DFT results

Q: What does r2SCAN with HSE06 band edges give for the Be2Fe–O-terminated diamond(111) interface (remark: this method failed its lab check)?
A: The n-type SBH is 1.13 eV and the p-type SBH is 4.17 eV.

Task: estimate the r2SCAN with HSE06 band edges result for LuSi on O-terminated diamond(001) (remark: this method failed its lab check).
Answer: n-type SBH 3.63 eV and p-type SBH 1.67 eV